crystal	space group	case	theory	remark	result
Ca$_2$Ga$_5$Al$_3$	P$\bar{4}$m2	neutral calcium vacancy, periodic cell with 30 atoms	DFT (r2SCAN)	-	average outward breathing displacement of the defect's nearest neighbours -0.023 angstrom; maximum host-atom displacement 0.067 angstrom
(010)-oriented Sr$_5$SnSe$_6$ surface	C2/m	film 13.1 angstroms in thickness	DFT (PBEsol)	-	calculated band gap 1.7 eV
Y2ScIn2	P4/mbm	(100) surface, 15.6 Å film	DFT (r2SCAN)	-	work function 3.4 eV
BaCuAs	P6$_3$/mmc	neutral copper self-interstitial, periodic cell with 24 atoms	DFT (r2SCAN)	-	maximum host-atom displacement 0.455 angstrom
(001)-oriented perovskite YCrO$_3$ surface	-	film 5.2 angstroms in thickness	DFT (r2SCAN)	not the ground state	surface energy per unit area 1.7 J/m²
HfSi2O6	C2/c	Sn substituting for Si, 25% Sn	DFT (r2SCAN)	-	calculated widest DOS gap near the Fermi level E$_F$ 4.614 eV; calculated E$_{LUMO}$ − E$_{HOMO}$ 4.614 eV
ZnGa$_2$SiAs$_4$	I$\bar{4}$2m	-	SevenNet-0+D3(BJ) (machine-learned potential)	-	modulus of rigidity (Hill average) 22.10 GPa; E$_{VRH}$ 59.46 GPa; elastic modulus C$_{11}$ 84.43 GPa; elastic modulus C$_{12}$ 55.61 GPa; elastic modulus C$_{13}$ 53.24 GPa; elastic modulus C$_{33}$ 83.63 GPa
Ti$_2$Ag	I4/mmm	substitutional iridium on the titanium site, sublattice concentration 1/18	BEEF-vdW	-	density of states within about 0.4 eV of the Fermi energy 0.891 states/eV per atom
In$_2$SeS	P3m1	-	B1WC	-	calculated widest DOS gap near the Fermi level E$_F$ 1.319 eV; calculated E$_{LUMO}$ − E$_{HOMO}$ 1.319 eV
Co4ZnGa3	P4/mmm	(110) surface, 8.0 Å film	hybrid DFT (HSE06)	-	density of states within about 0.2 eV of the Fermi energy 0.218 states/eV per atom; DOS spin polarization near E$_F$ 10.33 %; largest local spin magnetic moment μ$_{spin}$ 1.753 Bohr magnetons
In$_2$Al$_6$P$_5$As$_3$	P3m1	neutral phosphorus vacancy (site 1 of 5), pure-element reservoirs, 48-atom supercell	DFT (r2SCAN)	-	energy of formation 4.6 eV
MgZrPtPd	F$\bar{4}$3m	neutral platinum antisite on the zirconium site, pure-element reservoirs, 32-atom supercell	SevenNet-l3i5 (machine-learned potential)	-	energy of formation 0.7 eV